Q: What does r2SCAN+rVV10 give for anatase-type TiO2 with Ge occupying 1 of the Ti sites in 16 formula units (relaxed to zero stress, P-4m2 symmetry) (remark: not checked against measurements)?
A: The O weight at the valence band maximum (VBM) is 0.97 and the Ti weight at the conduction band minimum (CBM) is 0.98.

Task: estimate the r2SCAN+rVV10 result for the reaction PH3(g) + H* → PH2* + H2(g) (exchange with a surface group; the two bonds swap partners) at a surface Si atom on hydrogen-terminated Si(001)-2×1 surface with one germanium atom just beneath the reaction site (2.36 nm² supercell).
Answer: ZPE contribution to the surface reaction barrier E_a, referenced to the adsorbed reactant -0.09 eV, ΔZPE of the transition state relative to the separated reactants -0.05 eV, zero-point vibrational contribution to ΔE_ads in the pre-reaction state 0.05 eV and zero-point energy correction to the reaction energy from the separated reactants to the separated products -0.10 eV

Task: estimate the r2SCAN meta-GGA result for an In atom (bonded to 5 O; 2.68 Å from the defect) at interstitial H (charge -1; as a hydroxyl; nearest metals Zn at 2.6 Å, In at 2.7 Å, Ga at 2.7 Å, Zn at 2.8 Å and Ga at 2.9 Å) in low-density non-crystalline InGaZnO4 (mass density 4.75 g/cm³) (remark: not checked against measurements; a learned potential made the glass; metals trap two of the electrons, and in HSE06 such forms are almost never as stable as charge +1; includes a lasting rearrangement of the glass; without the cell's charged background, about 0.2 eV higher per unit of positive charge; with the core hole its sign may differ).
Answer: initial-state In 1s core-level binding energy shift relative to the In average in the defect-free film 0.10 eV and initial-state contribution to the In 1s binding energy shift, referenced to the same atom with no defect present -0.61 eV

Q: What does CCSD(T)//PBE0-D3(BJ) give for the gas-phase reaction GeCl2(NH2Me) → GeCl2 + MeNH2 (remark: not checked against measurements)?
A: The reaction enthalpy for bond cleavage at 298 K is 102.0 kJ mol⁻¹.

Task: estimate the a mean-field microkinetic model on rev-vdW-DF2 (worse than guessing on published processes) result for Ni(tmeda)Cl2/Si3H8 thermal ALD of NiSi2 on Si-terminated NiSi2(111) (doses: 10 Pa for 2 s then 100 Pa for 10 s, with 5 s purges, tmeda: tetramethylethylenediamine) (remark: this model missed its lab check; growth from the precursor alone may be false; the model has no sink for the precursor's carbon, so any that stays limits growth; no sign that the precursor is stable; some by-products' volatility is assumed; saturation is unsure, as dense layers rebuild the surface; rests on which adsorbates are assumed to crowd each other; a dose's limit may be the assumed depth at some temperatures).
Answer: upper edge of the ALD window within the scanned range of 50 to 400 °C 400 °C

Q: What does DFT (PBEsol) give for the fluorite CoSi2 Σ11 (113)[1-10] symmetric tilt boundary with Mn replacing Co (solute concentration per unit boundary area: 1.07 nm⁻²) (remark: not checked against measurements)?
A: The segregation energy from the same sort of site in bulk CoSi2 (negative if bound) at the most stable site is -1.16 eV.

Task: estimate the rev-vdW-DF2 result for B substituting for one Ru atom at a depth of 4.6 Å in Ru(10-10).
Answer: signed vertical distance of B above the clean slab's top atoms -5.16 Å, shift of B from its lattice site 0.64 Å, distance from the boron atom to its nearest ruthenium neighbor 2.25 Å, partial charge on B from Bader analysis -0.09 e and maximum host-atom displacement Δr_max 0.07 Å

Q: What does LAK + Landauer transport give for P substituting for Ru at the Σ3 (111)[1-10] symmetric tilt grain boundary in CsCl-type RuAl (solute concentration per unit boundary area: 3.24 nm⁻²) (remark: the same calculation in r2SCAN missed its lab check on pure metals' clean boundaries; may not be converged)?
A: The ΔRA relative to the clean boundary is 0.64 fΩ m², the areal resistance is 2.17 fΩ m², the mean electron reflectance is 75.1 % and the area-normalized Landauer conductance is 0.3459 ×10¹⁵ S/m².

Q: What does HSE06 on r2SCAN+rVV10 geometries give for wurtzite AlN with 16.7% Mg and 8.33% Ta on the cation sublattice ((0001) film, -1% biaxial strain, one Al36Mg8Ta4N48 SQS, lowest-barrier unconstrained switching path found, 48 f.u.) (remark: not checked against measurements)?
A: The ferroelectric switching barrier is 82.8 meV per formula unit.

Task: estimate the r2SCAN + Landauer transport result for the non-symmetric 32° GB on (-3 -2 3)_1/(-1 -3 8)_2 in the θ phase of CuAl2 (remark: this method missed its lab check on pure metals' clean boundaries).
Answer: areal resistance 0.968 fΩ m², electron reflection coefficient R (mean), (-3 -2 3) side incidence 47.1 %, electron reflection coefficient R (mean), (-1 -3 8) side incidence 51.9 % and area-normalized Landauer conductance 0.5113 ×10¹⁵ S/m²

Q: What does HSE06 on r2SCAN geometries give for the recoil ejection of H from the surface of Si(100)-(2×1):H surface (initially one H per dimer atom) with HCl added at a coverage of 2.5 nm⁻² (primary knock-on atom H, 0.32 Å deeper than the outermost atom, 1 H–Si bond to the slab, directed along the normal toward vacuum, 1.18 nm² cell, 0 K) (remark: the same calculation in r2SCAN missed its lab check on differences between elements' cohesive energies)?
A: The unrelaxed removal energy of neutral H (all atoms fixed) is 3.70 eV.

Q: What does ωB97M-V/C-PCM//B3LYP-D4 give for the wet-etch step in which HF in water breaks the Ga-O bond of the Ga2O3 cluster model Ga(OH)F(H2O)-OGa(OH)2(H2O) (with 3 extra explicit water molecules and 1 M etchant, route where the new group first attaches to the metal) (remark: this method missed its lab check; includes the metal's uptake of water; the metal may hold too few waters; forms with a further bridge, which can be much lower, were left out)?
A: The ΔG of the reactant complex vs. separated reactants (25 °C) is -2.2 kJ mol⁻¹, the free energy of activation from the separated reactants to the first transition state at 25 °C (Ga–F bond formation with 2 hydrogen transfers) is 10.8 kJ mol⁻¹, the Gibbs energy with respect to the infinitely separated reactants of the intermediate with the bond intact and a new group other than water coordinated to the metal at 25 °C is -53.9 kJ mol⁻¹, the Gibbs energy of the Ga–O cleavage transition state (TS2) at 25 °C measured from the reactants at infinite separation is -12.3 kJ mol⁻¹ and the Gibbs energy ΔG of the post-reactive complex relative to the reactants at infinite separation (25 °C) is -18.7 kJ mol⁻¹.

Q: What does ωB97M-V//ωB97X-D3(BJ) give for gaseous Fe(CO)4(SMe2) (name: tetracarbonyl(dimethyl sulfide)iron) (remark: not checked against measurements)?
A: The vertical detachment energy of the anion (weakly bound fragments) is 2.86 eV.

Q: What does r2SCAN+rVV10 give for a freestanding anatase (I41/amd) TiO2 (001) slab with 3 cation layers (zero adsorbate coverage) (remark: not checked against measurements)?
A: The mean effective coordination number CN_eff for cation plane 1 from the top surface and its counterpart from the bottom surface is 4.2 and the mean effective coordination number CN_eff for cation plane 2 from the top surface and its counterpart from the bottom surface is 6.0.

Q: What does RPBE//r2SCAN+rVV10 give for the reaction ZrCl4* → Zr vacancy + ZrCl4(g) at a top Zr atom (originally bonded to 6 F) on β-ZrF4 (100) facet (1.54 nm² supercell) (remark: not checked against measurements; a state may be metastable)?
A: The energy change on desorption of the etch product is -1.08 eV.

Q: What does r2SCAN on r2SCAN+rVV10 geometries give for a surface Al atom (bonded to 6 Ni and 4 Al, and to As of the adsorbate; level with the adsorbate-free surface's top heavy atom; one of 2 alike) beside reacted AsH3 (split into AsH (on Al and Ni) and 2 × H (on Ni)) on bare NiAl(110) (coverage 1.08 per nm²) (remark: other products may be lower)?
A: The Bader atomic charge q(Al) in the electronic ground state is 1.69 e and the net Bader charge of the core-ionized aluminum atom, core-hole charge included is 0.15 e.

Task: estimate the ωB97M-V//ωB97X-D3(BJ) result for gaseous Mo(NCMe)2 (name: bis(acetonitrile)molybdenum) (remark: not checked against measurements).
Answer: vertical IE 3.89 eV and first adiabatic ionization energy 3.88 eV

Task: estimate the HSE06 (partly with r2SCAN force constants) + T-matrix and Boltzmann transport result for interstitial molybdenum (Mo_i) in 4H-SiC (direction-averaged, 4H stacking, 1 × 10²⁰ uncharged defects per cm³) (remark: the same calculation in r2SCAN missed its lab check; from a small supercell, whose images affect the defect strongly).
Answer: phonon thermal conductivity degradation (T = 300 K) 68 % and 1/κ_defective − 1/κ_pristine at 300 K 4.4 m K/kW

Q: What does HSE06 hybrid DFT give for Si on S's site in free-standing monolayer 1T-SnS2 (remark: the same atoms are lower as another defect; not checked against measurements)?
A: The formation energy when neutral (from diamond-structure Si and α-S) is 3.26 eV.

Task: estimate the RPBE on r2SCAN geometries result for tantalum vacancy in amorphous Ta2N (site-averaged) (remark: not checked against measurements; a learned potential made the glass; sites were chosen for an easy hop of the host's atom).
Answer: formation energy referenced to bulk Ta 1.93 eV

Task: estimate the r2SCAN ΔSCF on r2SCAN+rVV10 geometries result for an N atom (in NH2; bonded to 2 H, and to O of the surface; accepting an H bond from O) of reacted NH (turned into NH2 (with H from the slab, on O)) on amorphous Al2O3 with 7.2 OH per nm² (coverage 0.90 per nm²) (remark: not checked against measurements; one small patch, and a learned potential made the glass; the surface is metastable, as it has a lower form; other products may be lower).
Answer: N 1s CLS relative to N coordinated to 3 H in an isolated NH3 molecule 0.45 eV, initial-state contribution to the nitrogen 1s chemical shift from nitrogen with 3 bonded hydrogen neighbours in NH3 vapour 2.21 eV and screening contribution to the N 1s binding energy shift with respect to N bound to 3 H atoms in gaseous NH3 -1.76 eV

Q: What does harmonic transition-state theory on optB88-vdW//rev-vdW-DF2 give for the reaction Mo(NH)(OH)* + H* → Mo(NH)* + H2O* on Mo/N-terminated β-Mo2N(001) (remark: the same calculation in rev-vdW-DF2 missed its lab check on barriers; probably too high; only an estimate, as no saddle converged)?
A: The log10 of the forward rate constant in s⁻¹ at 200 °C, per site at unit coverages is -14.7, the log10 of the forward rate constant in s⁻¹ at 300 °C, per site at unit coverages is -9.3 and the log10 of the forward rate constant in s⁻¹ at 400 °C, per site at unit coverages is -5.5.

Q: What does rev-vdW-DF2 give for the reaction N2* → 2 N* on Si-terminated C49-TiSi2(021) (axes a < c < b) (remark: this method missed its lab check)?
A: The reaction barrier measured from the adsorbed reactant is 0.12 eV and the saddle-point energy with respect to the gaseous reactant is -0.29 eV.

Q: What does r2SCAN + T-matrix and Boltzmann transport give for aluminum at the indium position (AlIn) in InAs (uncharged) (remark: this method missed its lab check; the host's gap nearly or wholly closes in this functional)?
A: The defect concentration for a 10% reduction in lattice thermal conductivity at 300 K is 2.9e+19 per cm³ and the defect concentration for a 50% reduction in lattice thermal conductivity at 300 K is 4.4e+20 per cm³.

Q: What does a collision-limit estimate on PBE0-D3(BJ) give for the gas-phase reaction Fe(iPrCp)2 → Fe(iPrCp) + iPrCp (remark: not checked against measurements; a ground state's spin is unsure)?
A: The upper-limit estimate of log10(k_∞ / s⁻¹) at T = 200 °C is -18.8, the upper-limit estimate of log10(k_∞ / s⁻¹) at T = 300 °C is -11.4 and the upper-limit estimate of log10(k_∞ / s⁻¹) at T = 400 °C is -6.2.

Task: estimate the r2SCAN+rVV10 result for Hf(NEt2)4 adsorbed on bare Cu2O(111) (coverage 0.81 × 10¹⁴ cm⁻², molecular state).
Answer: E_def,surf 0.87 eV, adsorbate distortion energy 1.87 eV, adsorbate-surface interaction energy E_int at the adsorbed geometry -5.89 eV and non-local dispersion part of the adsorption energy -1.47 eV

Q: What does optB88-vdW//rev-vdW-DF2 give for Pt(PF3)3 adsorbed on Si-terminated PtSi(011) (axes b < a < c) (remark: the same calculation in rev-vdW-DF2 missed its lab check)?
A: The formation energy w.r.t. Pt(s) + HF(g) + PH3(g) + H2(g) is -7.26 eV.

Task: estimate the HISS + transition-state theory with a kT/h prefactor result for a Si dangling bond (backed by three Si) near the interface of Al2O3 on Si(001) (0.5 Å into the Si from interface 2, the lower (001) face of Si against Al2O3, total charge +1, reaction: Si-H + H in a bond of the channel → bare Si + H2) (remark: one path at one site in one model; the same calculation in HSE06 missed its lab check).
Answer: log10 k_f (k_f in s⁻¹, ZPE-corrected) at 125 °C 1.6, log10 k_f (k_f in s⁻¹, ZPE-corrected) at 400 °C 6.4, base-10 logarithm of the reverse rate constant (s⁻¹) including zero-point energy at 125 °C 5.9 and base-10 logarithm of the reverse rate constant (s⁻¹) including zero-point energy at 400 °C 9.0

Q: What does RPBE give for a single Mo adatom at a close-packed step, with Mg in every second site of its edge, of Mo(110) (remark: the adatom is metastable, as it's lower once it enters or rearranges the surface; the added element's arrangement is assumed)?
A: The adatom energy at the step bottom relative to the terrace is -0.610 eV.

Q: What does CCSD(T)//ωB97X-D3(BJ) give for the gas-phase dissociative electron attachment e⁻ + InMe(OH)2 → In(OH)2⁻ + CH3 (remark: not checked against measurements)?
A: The thermochemical threshold at 0 K is 0.22 eV.

Task: estimate the r2SCAN meta-GGA result for decohesion at a (111) layer of silicon atoms substituting for aluminum in cubic Al [Fm-3m] (Si areal density 3.63 nm⁻², i.e. 1 per 4 in-plane primitive cells, uncharged cell, interlayer spacing 2.30 Å at the cut) (remark: this method missed its lab check).
Answer: E_seg per Si atom (bulk → relaxed cleavage surface, negative values weaken cohesion) -0.17 eV and relative change in relaxed cleavage energy compared with the pristine crystal -5.1 %

Q: What does HISS give for rhenium at the silicon position (ReSi) in beta-Si3N4 (N↑ − N↓ equivalent to 2 μB at q = +1 and 1 μB at q = 0) (remark: such barriers missed their lab check, and real ones can be far lower)?
A: The classical hole trapping barrier from configuration-coordinate potential energy curves, defect charge 0 before capture is 1.45 eV and the Marcus barrier height for hole trapping at the defect with charge 0 is 1.35 eV.